DFT results

wurtzite AlN doped with 4.17% Nd on the cation sites, zero stress, single Al₄₆Nd₂N₄₈ SQS, homogeneous polarization switching via the nonpolar h-BN-like phase by r2SCAN+rVV10 (remark: this method missed its lab check; real films switch at far lower fields) -> Ec,int from the path's maximum slope, forward direction 32.1 MV/cm, intrinsic switching field from the maximum slope of the energy path, backward 32.1 MV/cm
Eu-doped polar orthorhombic Hf₀.₅Zr₀.₅O₂ (Pca2₁) with Eu on 6.25% of cation sites and charge-compensating vacancies on 1.56% of O sites, unstressed, one Hf₁₅Zr₁₅Eu₂O₆₃ SQS, uniform polarization inversion, polar → tetragonal → reversed polar by DFT-PBEsol (remark: the same calculation in r2SCAN+rVV10 missed its lab check; the tetragonal structure is distorted; real films switch at far lower fields) -> Ec,int from the path's maximum slope, forward direction 11.4 MV/cm, intrinsic switching field from the maximum slope of the energy path, backward 7.6 MV/cm